| compound | space group | method | remark | energy relative to the I-4m2 structure [meV/atom] |
|---|---|---|---|---|
| NiPtIr2 | Cmcm | MS-PBEl | doubtful: it includes the strain energy of another functional's geometry | 87.41 |
| RhCo2Fe | C2/m | BLYP | doubtful: it includes the strain energy of another functional's geometry | 0.31 |